Calculated properties

We ran ωB97X-D3(BJ) on gaseous InCl(AsH3) (name: (arsine)chloroindium) and found that its distance between the indium and chlorine atoms is 2.438 angstrom, its distance between the indium and arsenic atoms is 3.307 angstrom and its As–In–Cl valence angle is 71 °. When the MnP-type NiSi(010) / C11b MoSi2(110) junction (stack order bottom → top, 5:8 coincidence-lattice match, strained by at most 2.4%, twist angle 2° between consecutive crystals' close-packed rows) is calculated with DFT (r2SCAN) (remark: an idealized interface; a lower structure may exist), the interlayer spacing (between the lower NiSi and the upper MoSi2) is 2.13 Å, the shortest Si-Si distance (between the lower NiSi and the upper MoSi2) is 2.51 Å, the shortest Si(lower NiSi)–Mo(upper MoSi₂) interatomic distance is 2.42 angstrom, the shortest Ni(lower NiSi)–Si(upper MoSi₂) interatomic distance is 2.20 angstrom and the shortest Ni(lower NiSi)–Mo(upper MoSi₂) interatomic distance is 2.67 angstrom. We ran r2SCAN ΔSCF on an O atom (bonded to 2 Hf at 1.99 to 2.01 Å and 1 Ti at 2.36 Å; 2.0 Å from the defect's centre; 2.3 Å into the monoclinic HfO2(010) from the electrode's outer plane) at an O vacancy (4.2 Å into the monoclinic HfO2(010) from the electrode's outer plane) in a stack of TiN(001)–monoclinic HfO₂(010)–TiN(001) sandwich structure (remark: atoms' shifts narrowly missed their lab check; one small model of the interface; the stack has a lower, rebuilt form; atoms move off their sites; the oxide's binding energies are probably too high) and found that its O 1s binding energy relative to the Fermi level, calibrated to one measured line is 531.05 eV. We ran HSE06 ΔSCF on r2SCAN+rVV10 geometries on a surface Al atom (bonded to F and 3 O, and to Cl of the adsorbate; 3.5 Å below the adsorbate-free surface's top heavy atom) beside intact adsorbed TaCl5 on F/a-Al₂O₃ at 7.2 F atoms nm⁻² (adsorbed at a surface density of 0.90 × 10¹⁴ per cm²) (remark: its lab check passed, but had no case like this; one small patch, and a learned potential made the glass; the surface is metastable, as it has a lower form; its calibration, in a metal, may not carry over; a bond of the surface opens) and found that its binding energy E_b of the aluminum 2p3/2 level with respect to the vacuum level of the surface without adsorbates (calibrated to one measured line) is 81.45 eV. We ran PBEsol (partly with r2SCAN force constants) + T-matrix and Boltzmann transport on a substitutional Mn atom in diamond (C) (defect density 1e20 cm-3, +1 charge state, 2 unpaired spins, electron-phonon scattering not included) (remark: the same calculation in r2SCAN missed its lab check on dopants that give free carriers; leaves out scattering by the defect's spin or reorientation; from a small supercell, whose images affect the defect strongly) and found that its ⟨τ_ph-def⁻¹⟩ at 4 THz (IFC perturbation only) is 0.54 ns⁻¹, its ⟨τ_ph-def⁻¹⟩ at 6 THz (IFC perturbation only) is 3.3 ns⁻¹, its ⟨τ_ph-def⁻¹⟩ at 8 THz (IFC perturbation only) is 15 ns⁻¹, its ⟨τ_ph-def⁻¹⟩ at 12 THz (IFC perturbation only) is 310 ns⁻¹, its ⟨τ_ph-def⁻¹⟩ at 16 THz (IFC perturbation only) is 160 ns⁻¹ and its ⟨τ_ph-def⁻¹⟩ at 24 THz (IFC perturbation only) is 100 ns⁻¹. When the reaction Cu(acac)2* → Cu(acac)* + acac* on Al-terminated θ-CuAl2(001) precovered with 10.9 O per nm² (1.83 nm² cell, acac: acetylacetonate) is calculated with rev-vdW-DF2 (remark: this method missed its lab check on clean surfaces' barriers; the layer has a lower arrangement that the search missed; the surface itself rearranges; counts from the reactant's rearranged layer; the top may be too high, as its layer is in a higher form than the reactant's; only an estimate, as no saddle converged; further bonds break past the saddle), the transition-state energy referenced to the vapour-phase reactant is -4.05 eV. When Zn on the Be site (ZnBe) in wurtzite beryllium monoxide (electrically neutral) is calculated with PBEsol (partly with r2SCAN force constants) + T-matrix (remark: not checked against measurements), the resonance frequency for phonon scattering is 4.5 THz. When an In atom (neighbours O at 2.09, 2.11, 2.12, 2.15 and 2.17 Å; nearest metal Zn at 3.07 Å; 3.59 Å from the defect) at interstitial H (charge +1; as a hydroxyl; nearest metals Zn at 2.3 Å, In at 2.6 Å, In at 2.6 Å, Zn at 2.6 Å and In at 3.0 Å) in a-InGaZnO (In:Ga:Zn = 4:2:3) is calculated with DFT (r2SCAN) (remark: not checked against measurements; a learned potential made the glass; the structure isn't a minimum in HSE06; includes a lasting rearrangement of the glass; without the cell's charged background, about 0.2 eV higher per unit of positive charge; with the core hole its sign may differ), the initial-state In 1s core-level shift (CLS) from the mean In binding energy in the defect-free film is -0.14 eV and the defect-induced initial-state shift in the In 1s binding energy of the same atom is -0.32 eV. When rhenium volume diffusion in crystalline fcc iridium is calculated with DFT-PBEsol (remark: the same calculation in r2SCAN missed its lab check; not relaxed in its magnetic state), the E_m(Re_Ir–V_Ir) is 3.60 eV. We ran ωB97X-D3(BJ) on gaseous VO2Cl (name: chlorodioxovanadium) and found that its Hirshfeld charge q(V) is 0.75 e, its Hirshfeld (stockholder) charge of each O atom is -0.29 e and its Hirshfeld charge q(Cl) is -0.17 e. When the elementary step SiClN(C(CH₃)(NCH₃))(CH₃)* → Cl* + SiN(C(CH₃)(NCH₃))(CH₃)* over Si-terminated RhSi(011) (structure type MnP, b < a < c setting) is calculated with optB88-vdW//rev-vdW-DF2 (remark: the same calculation in rev-vdW-DF2 missed its lab check; the saddle has no imaginary mode on a rigid slab), the activation barrier relative to the adsorbed reactant is 0.30 eV. We ran r2SCAN + a Boltzmann-Landauer line model on a polycrystalline RuAl line of CsCl type with a 1 nm non-conducting liner (2:1 depth:width trench, 295 K, diffuse surface scattering, grain length = wire width) (remark: not checked against measurements; some of the line model's inputs missed their lab checks; the comparison may favor copper; the grain boundaries' resistance may not be converged; a grain boundary is taken without spin, though a magnetic state lies lower; another form of a grain boundary would change it) and found that its ratio of its resistance to that of a Cu line with a 1 nm liner at 10 nm trench width is 3.15, its ratio of its resistance to that of a Cu line with a 1 nm liner at 20 nm trench width is 3.25 and its ratio of its resistance to that of a Cu line with a 1 nm liner at 50 nm trench width is 3.53.